Within r2SCAN, Rb₃K₃Hg₃Te₂Se (No. 44) is found to have a highest phonon frequency at q = 0 for the cell used in the calculation of 112.0 cm⁻¹ and a mixing enthalpy with respect to F4̄3m RbKHgTe and F4̄3m RbKHgSe of -0.905 meV/atom.
Within PBEsol, potassium chromite (No. 63) is found to have a highest phonon frequency at q = 0 for the cell used in the calculation of 576.0 cm⁻¹ and a largest atomic spin magnetic moment of 2.466 Bohr magnetons.
In6BiPt3 (Cm) was studied in PET-OMat-S (machine-learned potential), where its highest phonon frequency at q = 0 for the cell used in the calculation equals 198.8 cm⁻¹.
Si₃GeS₄Se₄ (No. 1) was studied in r2SCAN+D3(BJ), where its highest phonon frequency at q = 0 for the cell used in the calculation equals 582.4 cm⁻¹ and its mixing enthalpy with respect to P21/c SiSSe and P21/c GeSSe equals 0.515 meV/atom.
La₂Sn₃SiSb₂ (No. 69) was studied in HSE06, where its highest phonon frequency at q = 0 for the cell used in the calculation equals 154.7 cm⁻¹.
CdPbGePAs (No. 1) was studied in PET-OMAD-S (machine-learned potential), where its highest phonon frequency at q = 0 for the cell used in the calculation equals 310.1 cm⁻¹.
Within PBEsol, ordered K₀.₅Li₁.₅O (No. 224) is found to have a highest phonon frequency at q = 0 for the cell used in the calculation of 549.1 cm⁻¹.
Within r2SCAN, InSe (Pnnm) is found to have a highest phonon frequency at q = 0 for the cell used in the calculation of 234.8 cm⁻¹.